According to HSE06 ΔSCF on r2SCAN+rVV10 geometries, a C atom (in C6H10; bonded to 3 H and C; one of 2 alike) of reacted 3-hexyne (turned into C7H13 (with CH3 from the slab, on Si)) on SiO2 (amorphous, Si-CH3 coverage 4.1 nm⁻²) (coverage 0.69 × 10¹⁴ cm⁻²) (remark: not checked against measurements; one small patch, and a learned potential made the glass; other products may be lower) has a core-level C 1s binding-energy shift (relative to C bonded to 3 H and C in gaseous hexyne) of -1.26 eV.